Calculated properties

compound & case & method & remark & net Ir loading per cycle at T = 100 °C [atoms/nm²] \\
\hline
two-step (AB) thermal ALD of Ir on single-crystal Ir(100), A = IrF6, B = B2H6 & doses: 10 Pa for 2 s then 100 Pa for 10 s, with 5 s purges & a mean-field microkinetic model on rev-vdW-DF2 (worse than guessing on published processes) & this model missed its lab check; saturation is unsure, as dense layers rebuild the surface; no growth of Ir, with solid B favoured; that may be false, as this functional puts deposition too far uphill & 0.00 \\